DFT results

We ran DFT (r2SCAN) on TiAl3-type Ga₃Ta and found that its plasma frequency along the a axis is 2.5 eV and its plasma energy along the c axis is 2.5 eV.
When Cd₂Au₄Ca (I4/mmm) is calculated with PBEsol with spin–orbit coupling, the plasma energy ħω_p is 5.2 eV, the RMS Fermi speed is 0.81 ×10⁶ m/s, the Fermi-level density of states g(EF) summed over spin is 0.31 per eV per atom, the EPC constant λ is 0.29, the λtr is 0.30 and the phonon energy at 50% of the integrated transport EPC strength λtr is 7.7 meV.
We ran DFT (r2SCAN) on AlCo₂Si₂ (P-3m1) and found that its plasma energy ħω_p is 4.5 eV, its RMS Fermi speed is 0.58 ×10⁶ m/s, its Fermi-level density of states g(EF) summed over spin is 0.28 per eV per atom, its EPC constant λ is 0.16, its λtr is 0.17 and its phonon energy at 50% of the integrated transport EPC strength λtr is 32 meV.
When GaY₃N (Pm-3m) is calculated with DFT (r2SCAN), the plasma energy ħω_p is 3.2 eV, the RMS Fermi speed is 0.48 ×10⁶ m/s, the Fermi-level density of states g(EF) summed over spin is 0.37 per eV per atom, the EPC constant λ is 0.24, the λtr is 0.26 and the phonon energy at 50% of the integrated transport EPC strength λtr is 18 meV.
We ran DFT (r2SCAN) on Sc2Mg2Ag (I4/mmm) and found that its plasma frequency along the a axis is 4.3 eV and its plasma energy along the c axis is 3.6 eV.
When Ga₂Mg₅ (Ibam) is calculated with DFT (r2SCAN), the plasma energy ħω_p is 5.1 eV, the RMS Fermi speed is 0.78 ×10⁶ m/s, the Fermi-level density of states g(EF) summed over spin is 0.33 per eV per atom, the EPC constant λ is 0.40, the λtr is 0.38 and the phonon energy at 50% of the integrated transport EPC strength λtr is 15 meV.
We ran PBEsol with spin–orbit coupling on La3Ta2N6 (I4/mmm) and found that its plasma energy ħω_p is 2.7 eV, its RMS Fermi speed is 0.39 ×10⁶ m/s, its Fermi-level density of states g(EF) summed over spin is 0.26 per eV per atom, its EPC constant λ is 0.78, its λtr is 0.77 and its phonon energy at 50% of the integrated transport EPC strength λtr is 17 meV.
We ran DFT (r2SCAN) on CsCl-type CuSc and found that its plasma energy ħω_p is 5.5 eV, its RMS Fermi speed is 0.57 ×10⁶ m/s, its Fermi-level density of states g(EF) summed over spin is 0.62 per eV per atom, its EPC constant λ is 0.49, its λtr is 0.63 and its phonon energy at 50% of the integrated transport EPC strength λtr is 8.6 meV.
When Au₃RhHf₂ (P4mm) is calculated with DFT (r2SCAN), the plasma frequency along the a axis is 3.9 eV and the plasma energy along the c axis is 1.9 eV.
When NiSbSe (P2₁3) is calculated with DFT (r2SCAN), the plasma energy ħω_p is 2.9 eV, the RMS Fermi speed is 0.34 ×10⁶ m/s, the logarithmic average phonon frequency ω_log is 16 meV, the α²F(ω)/ω-weighted RMS phonon energy is 19 meV, the EPC constant λ × second moment of the phonon energy ⟨ω²⟩ is 94 meV² and the phonon energy ħω where cumulative λ(ω) reaches λ/2 is 17 meV.
We ran DFT (r2SCAN) on NiLaC₂ (Amm2) and found that its plasma energy ħω_p is 3.2 eV, its RMS Fermi speed is 0.32 ×10⁶ m/s, its Fermi-level density of states g(EF) summed over spin is 0.51 per eV per atom, its EPC constant λ is 0.77, its λtr is 0.80 and its phonon energy at 50% of the integrated transport EPC strength λtr is 34 meV.
We ran DFT (r2SCAN) on Cu₂MgSc₃ (P4/mmm) and found that its plasma energy ħω_p is 4.2 eV, its RMS Fermi speed is 0.46 ×10⁶ m/s, its logarithmic average phonon frequency ω_log is 8.9 meV, its α²F(ω)/ω-weighted RMS phonon energy is 14 meV, its EPC constant λ × second moment of the phonon energy ⟨ω²⟩ is 110 meV² and its phonon energy ħω where cumulative λ(ω) reaches λ/2 is 7.4 meV.
When Al₃Cu₂PtZr₃ (P-62m) is calculated with DFT (r2SCAN), the plasma energy ħω_p is 2.6 eV, the RMS Fermi speed is 0.32 ×10⁶ m/s, the logarithmic average phonon frequency ω_log is 18 meV, the α²F(ω)/ω-weighted RMS phonon energy is 20 meV, the EPC constant λ × second moment of the phonon energy ⟨ω²⟩ is 110 meV² and the phonon energy ħω where cumulative λ(ω) reaches λ/2 is 18 meV.
We ran DFT (r2SCAN) on D024 Pd₃Ti and found that its plasma energy ħω_p is 2.3 eV, its RMS Fermi speed is 0.29 ×10⁶ m/s, its logarithmic average phonon frequency ω_log is 18 meV, its α²F(ω)/ω-weighted RMS phonon energy is 20 meV, its EPC constant λ × second moment of the phonon energy ⟨ω²⟩ is 91 meV² and its phonon energy ħω where cumulative λ(ω) reaches λ/2 is 19 meV.
We ran PBEsol with spin–orbit coupling on alpha-Ta₂C and found that its plasma frequency along the a axis is 2.4 eV and its plasma energy along the c axis is 2.8 eV.
When SrNbO3 (Pnma) is calculated with DFT (r2SCAN), the plasma energy ħω_p is 4.7 eV, the RMS Fermi speed is 0.66 ×10⁶ m/s, the Fermi-level density of states g(EF) summed over spin is 0.25 per eV per atom, the EPC constant λ is 0.23, the λtr is 0.27 and the phonon energy at 50% of the integrated transport EPC strength λtr is 43 meV.
When Ti₃C₂N (Immm) is calculated with DFT (r2SCAN), the plasma frequency along the a axis is 5.4 eV, the ħω_p,b is 5.7 eV and the plasma energy along the c axis is 5.1 eV.
When CuNiY₂ (Amm2) is calculated with DFT (r2SCAN), the plasma energy ħω_p is 4.0 eV, the RMS Fermi speed is 0.46 ×10⁶ m/s, the Fermi-level density of states g(EF) summed over spin is 0.59 per eV per atom, the EPC constant λ is 0.32, the λtr is 0.32 and the phonon energy at 50% of the integrated transport EPC strength λtr is 14 meV.
When Sr3Pd7B2 (R-3m) is calculated with DFT (r2SCAN), the plasma energy ħω_p is 2.7 eV, the RMS Fermi speed is 0.48 ×10⁶ m/s, the logarithmic average phonon frequency ω_log is 17 meV, the α²F(ω)/ω-weighted RMS phonon energy is 31 meV, the EPC constant λ × second moment of the phonon energy ⟨ω²⟩ is 150 meV² and the phonon energy ħω where cumulative λ(ω) reaches λ/2 is 15 meV.
When Zn₂PtMg (I4/mmm) is calculated with PBEsol with spin–orbit coupling, the plasma frequency along the a axis is 6.9 eV and the plasma energy along the c axis is 5.2 eV.
We ran DFT (r2SCAN) on CrB-type SrGe and found that its plasma energy ħω_p is 2.6 eV, its RMS Fermi speed is 0.54 ×10⁶ m/s, its Fermi-level density of states g(EF) summed over spin is 0.25 per eV per atom, its EPC constant λ is 0.21, its λtr is 0.21 and its phonon energy at 50% of the integrated transport EPC strength λtr is 15 meV.
When NiSc₃C₄ (Immm) is calculated with DFT (r2SCAN), the plasma frequency along the a axis is 3.3 eV, the ħω_p,b is 2.7 eV and the plasma energy along the c axis is 1.6 eV.
We ran DFT (r2SCAN) on Ti4GeSi7 (I212121) and found that its plasma frequency along the a axis is 5.0 eV, its ħω_p,b is 4.6 eV and its plasma energy along the c axis is 4.9 eV.
When In₄Mg₄Ca₃ (Immm) is calculated with DFT (r2SCAN), the plasma energy ħω_p is 3.8 eV, the RMS Fermi speed is 0.53 ×10⁶ m/s, the Fermi-level density of states g(EF) summed over spin is 0.53 per eV per atom, the EPC constant λ is 0.42, the λtr is 0.45 and the phonon energy at 50% of the integrated transport EPC strength λtr is 8.3 meV.